Computed values

At the r2SCAN+rVV10 level, the etch step *YF2 + *O + HF(g) + HF(g) → *YF2-F + *O-H + HF(g) (HF splitting its H-F bond over YF2 and O, with a second HF as the proton's relay) on fluorinated bixbyite Y2O3(111), with 3.1 bridging F per nm² (1.94 nm² cell) shows a slab valence band maximum (VBM) including surface states, relative to vacuum, before reaction of -6.08 eV, a lowest unoccupied level of the slab relative to the vacuum level before reaction of -1.84 eV, a top of the slab's occupied states relative to vacuum at the end of the step, with any evolved gas removed of -6.40 eV and a slab LUMO energy vs. vacuum after reaction, with any gas-phase product removed of -2.15 eV.
According to r2SCAN+rVV10, the etch step (*O)SiF3 + PF3(g) → *OPF2 + SiF4(g) (PF3 breaking the last Si-O back bond; once the site has reacted with 1 HF) on SiO₂(0001) (α-quartz, 9.7 geminal SiOH/nm²) (cell area 1.44 nm²) has a slab valence band maximum (VBM) including surface states, relative to vacuum, before reaction of -8.18 eV, a lowest unoccupied level of the slab relative to the vacuum level before reaction of -1.92 eV, a top of the slab's occupied states relative to vacuum at the end of the step, with any evolved gas removed of -7.51 eV and a slab LUMO energy vs. vacuum after reaction, with any gas-phase product removed of -1.50 eV.
According to r2SCAN+rVV10, the etch step (*Ge)GeF3 + H2O(g) → *GeH + GeF3(OH)(g) (H2O breaking the last Ge-Ge back bond; once the site has reacted with 2 F2) on fluorine-terminated germanium (110) with one Ge-F bond per top-layer atom (cell area 1.36 nm²) (remark: its k-points omit Γ, so the gap may be too wide; may include the relief of strain in an etched pit; other bonds change too) has a top of the slab's occupied states relative to vacuum at the end of the step, with any evolved gas removed of -7.57 eV and a slab LUMO energy vs. vacuum after reaction, with any gas-phase product removed of -5.53 eV.
At the r2SCAN+rVV10 level, the etch step (*N)2SiF2 + HF(g) + HF(g) → (*N)SiF3 + *NH + HF(g) (HF breaking the Si-N back bond, with a second HF as the proton's relay; once the site has reacted with 1 HF) on (101̄0) face of beta-Si₃N₄ carrying 4.5 NH₂ and 4.5 NH groups per square nanometer (cell area 1.32 nm²) shows a top of the slab's occupied states relative to vacuum at the end of the step, with any evolved gas removed of -5.08 eV, a slab LUMO energy vs. vacuum after reaction, with any gas-phase product removed of -0.97 eV and a Δμ per cell along the outward normal (final minus initial surface, any gaseous product removed) of -0.08 e Å.